compound  space group  system  method  remark  result
amorphous oxide of In and Ga in the atomic ratio 1:1  -  In atom (bonded to 6 O; 3.99 Å from the defect) at interstitial H (charge -1; as H on metal; nearest metals Ga at 1.7 Å, In at 1.9 Å, Ga at 2.9 Å, Ga at 3.0 Å and In at 3.5 Å)  DFT-r2SCAN  such values missed their lab check, which had only other elements; a learned potential made the glass; usually not the lowest form at this charge  indium-115 quadrupolar coupling C_Q -131 MHz; electric-field-gradient (EFG) asymmetry η 0.44
the gas-phase protolysis Al(CH3CH(CH3)O)(CH3)2 + HI → Al(CH3CH(CH3)O)(CH3)I + CH4  -  -  transition-state theory with Eckart tunneling on CCSD(T)//ωB97X-D3(BJ)  the same calculation in ωB97M-V missed its lab check on rates; its basis overbinds saddles with such heavy atoms, so the barrier is probably too low  log10(k∞/cm³ molecule⁻¹ s⁻¹) at 100 °C -16.9; log10(k∞/cm³ molecule⁻¹ s⁻¹) at 200 °C -16.3; log10(k∞/cm³ molecule⁻¹ s⁻¹) at 300 °C -15.8; log10(k∞/cm³ molecule⁻¹ s⁻¹) at 400 °C -15.5
monoclinic ZrO2  P21/c  Ti on Zr's site next to a vacancy of O, charge +2, on the O site with 3 Zr at 2.05 to 2.16 Å, atom: Ti with 6 O at 1.89 to 2.27 Å, part of the defect  r²SCAN ΔSCF  such values missed their lab check, which had only other elements  Ti 2p core-level shift with respect to Ti_Zr in the 0 charge state 0.33 eV; initial-state term of ΔEB(Ti 2p) (reference: Ti on the Zr site, defect charge 0) 0.25 eV; final-state contribution to the Ti 2p core-level shift relative to Ti on the Zr site in charge state 0 0.08 eV
boron nitride (BN)  F-43m  brittle cleavage parallel to the (111) crystallographic plane, cut between atomic planes 1.56 Å apart, with B outermost on one side and N on the other  PBEsol on rescaled r²SCAN geometries  not checked against measurements; the slab has begun to turn into another phase; may depend on the slab's thickness  rigid W_sep (both faces together, unrelaxed) 13.53 J/m2
the reaction chd* → cyclo[CH2CHCHCHCHCH]* + H* on Mo(110) precovered with 2.3 (Cp) per nm²  -  1.75 nm² cell, chd: 1,3-cyclohexadiene  optB88-vdW//rev-vdW-DF2  the same calculation in rev-vdW-DF2 missed its lab check on clean surfaces' barriers; any barrier to entering the layer is left out  apparent activation energy relative to the gas-phase reactant -1.85 eV
Mg monomer on Pt(111)  -  -  RPBE  the same calculation in r2SCAN+rVV10 missed its lab check on barriers  lowest hopping diffusion barrier 0.126 eV
6-atom manganese cluster on the (100) surface of copper  -  lowest form found, unreacted with the surface  RPBE  the same calculation in r2SCAN+rVV10 missed its lab check; a larger cell may hold a lower, longer shape  energy per atom to break the cluster up completely into isolated adatoms on the surface 0.41 eV; detachment energy of one atom to an isolated adatom 0.61 eV; mean adsorption energy per atom relative to free atoms (positive = exothermic) 2.56 eV; energy to split into supported clusters of 4 and 2 atoms 0.67 eV; energy to split into supported clusters of 3 and 3 atoms 0.88 eV
bare amorphous Al2O3  -  C atom (bonded to 3 H and C) of intact adsorbed EtSH, coverage 0.90 per nm²  HSE06 ΔSCF on r²SCAN+rVV10 geometries  not checked against measurements; one small patch, and a learned potential made the glass; at best metastable, as a reacted form is lower  C 1s binding energy shift relative to C bonded to 3 H and C in gas-phase ethanethiol 0.09 eV
aqueous-phase oxidation of Ga(OH)2(H2O)-SbH2 (a model cluster for GaSb) with Br2 at the Ga-Sb bond  -  3 further explicit waters, etchant at 1 mol/L, multistep oxidation  ωB97M-V/C-PCM//B3LYP-D4  this method missed its lab check; includes the metal's uptake of water; the metal may hold too few waters  G(INT1) − G(separated reactants), intact bond, split oxidant, metal with no new group other than water, 25 °C -150.7 kJ/mol; ΔG_INT2 vs. infinitely separated reactants, intact bond and no new non-aqua ligand at the metal after oxidant scission, 25 °C -190.5 kJ/mol; Gibbs energy ΔG of the post-reactive complex relative to the reactants at infinite separation (25 °C) -268.9 kJ/mol
the gas-phase dissociative ionization e⁻ + PtHMe(cod) → PtMe(cod)⁺ + H + 2 e⁻  -  cod: 1,5-cyclooctadiene  r²SCAN-D4//ωB97X-D3(BJ)  not checked against measurements  thermochemical reaction threshold ΔE(0 K) 9.37 eV
anatase titania  I41/amd  Mn_Ti, charge 0, spin 3/2, about D2d symmetry, nucleus: Mn with 6 O at 1.89 to 1.90 Å, part of the defect and with the most spin  PBEsol on HSE06 geometries  -  spin-up minus spin-down electron count in the atom's Voronoi cell 2.647 electrons
scandium trialuminide (Al3Sc)  Pm-3m  chlorine atoms randomly occupying aluminum lattice sites, 2.9 per 100 lattice sites, or 4% of the Al sites  r²SCAN on PBEsol geometries  -  approximate relative contribution of scandium to the PDOS at EF 67 %; approximate relative contribution of aluminum to the PDOS at EF 30 %; approximate relative contribution of chlorine to the PDOS at EF 3 %